We ran PBE+U on Ni$_{6}$PbO$_{8}$ (I4/m) and found that its lattice constant a is 6.698 Å and its c is 9.417 Å.
We ran PBE+D3(BJ) on WMo₂ReS₈ (No. 187) and found that its lattice constant a is 3.147 Å, its c is 24.00 Å, its crystal density is 6.602 g/cm³, its avg. NN distance r$_{NN}$ is 2.400 Å, its minimum distance from Mo to its nearest neighbors is 2.399 Å and its distance from Mo to its farthest first-shell neighbor is 2.401 Å.